H-terminated Si(110), band of the Si-H stretch of SiH bonded to Ge and two Si (one mode per cell) at the reacting site after the step H* + H* → H2(g) (at two bonded surface atoms (Ge-H and Ge-H)), simulation cell of 1.3 nm² by PBEsol (remark: the product may have lower forms) -> ω_harm 2061 cm^-1
amorphous SiO2 with a surface OH density of 4.1 nm⁻², band of the O-H stretch of OH bonded to Si (one mode per cell) at the reacting site after the step O-H* + O-MoCl4* → (O)2MoCl3* + HCl (earlier: MoCl5 binds at O-H and loses Cl as HCl), simulation cell of 1.5 nm² by PBEsol (remark: such values missed their lab check in r2SCAN+rVV10; one small patch, and a learned potential made the glass; the product may have lower forms) -> ω_harm 3742 cm^-1
m-hafnium(IV) oxide, complex formed by a Si-on-Hf substitution and a Si-on-Hf substitution, charge -2, C1 symmetry, local vibrational mode: the 2nd highest of 2, mainly a stretch of O-Si by r2SCAN (remark: its lab check passed, but had no case like this; may lie within the host's longitudinal optical band) -> harmonic vibrational wavenumber 859 cm^-1, harmonic vibrational frequency ω after ²⁸Si-to-³⁰Si isotopic substitution of the defect's two Si atoms 850 cm^-1, ω_harm (¹⁶O→¹⁸O, one O at 1.66 Å from defect Si) 846 cm^-1
β-Si3N4(0001) with 6.0 NH2 and 6.0 NH per nm², band of the bend of NH bonded to two Si (the 3rd highest in wavenumber of 4 such; one mode per cell) at the reacting site after the step N-H* + Si(nPr)Cl3 → N-Si(nPr)Cl2* + HCl, 1.5 nm² cell by r2SCAN+rVV10 (remark: such values missed their lab check in r2SCAN+rVV10; the product may have lower forms) -> ω_harm 1177 cm^-1, ν̃_harm with H replaced by ²H 1001 cm^-1